## wurtzite GaN, substitutional Pd impurity at the Ga site, charge +1, spin 1, about C3v symmetry, nucleus: Ga with 4 N at 1.93 to 1.98 Å, 3.18 Å from the atom with the most spin, mean of 3 alike
r²SCAN on HSE06 geometries results
remark: the isotropic part lacks core polarization; in a test radical the isotropic part was over 25% off the all-electron value
isotropic hyperfine parameter a(⁶⁹Ga): -18.8 MHz
axial hyperfine coupling constant b of ⁶⁹Ga (with A∥ = a + 2b): 0.58 MHz

## beta-Ga<sub>2</sub>O<sub>3</sub> [#12], substitutional S impurity at the O site complexed with a Ga vacancy, charge 0, spin 1/2, on the Ga site with 4 O at a mean 1.84 Å and the O site with 3 Ga at a mean 1.87 Å, about C1 symmetry, nucleus: Ga with 3 O at 1.83 to 1.87 Å and 1 S at 2.30 Å, 2.3 Å from the atom with the most spin
DD-PBE0 on HSE06 geometries results
remark: a lower, rearranged state exists; the isotropic part lacks core polarization
isotropic hyperfine parameter a(⁶⁹Ga): -69.8 MHz
axial hyperfine coupling constant b of ⁶⁹Ga (with A∥ = a + 2b): 3.07 MHz